DFT results

Calculations on interstitial Rh in wurtzite GaN in P63mc (charge +2, spin 1/2, about Cs symmetry, nucleus: Ga with 4 N at 1.92 to 1.96 Å, 3.88 Å from the atom with the most spin) with HSE06 (remark: the isotropic part lacks core polarization) yield an isotropic hyperfine parameter a(⁶⁹Ga) of 29.2 MHz and an anisotropic part (A∥ − a_iso)/2 of the ⁶⁹Ga hyperfine interaction of 4.07 MHz.
Calculations on C incorporated on the O sublattice in β-Ga2O3 in C2/m (charge -1, spin 1/2, on the O site with 3 Ga at a mean 1.87 Å, about Cs symmetry, nucleus: Ga with 1 C at 1.90 Å and 5 O at 1.97 to 2.24 Å, 1.9 Å from the atom with the most spin) with DD-PBE0 on HSE06 geometries (remark: the isotropic part lacks core polarization) yield an isotropic hyperfine parameter a(⁶⁹Ga) of -222 MHz and an anisotropic part (A∥ − a_iso)/2 of the ⁶⁹Ga hyperfine interaction of 6.54 MHz.